PtSiZr [Pnma, no. 62], dilute P impurity / r2SCAN meta-GGA (remark: it replaces Si; with a chemical potential of -1.29 eV for the replaced atom) / heat of solution from its element -1.27 eV